formula  case  theory  remark  Bader charge of C (ground state) [e]  Bader charge of C (with the core hole, counting its charge) [e]  adsorbate's gain of Bader electrons with the core hole (which overstates the charge transfer)  range of the initial-state C 1s shifts over the like atoms (highest less lowest) [eV]
(2×2) phase of fcc-site O on Ir(111) at 1/4 ML coverage  C atom (bonded to 3 H and N; C-N 1.46 Å; one of 8 alike) of intact adsorbed Ta(NMe2)5, coverage 0.98 per nm²  r2SCAN on r2SCAN+rVV10 geometries  at best metastable, as a reacted form is lower  0.39  -0.73  0.52  0.47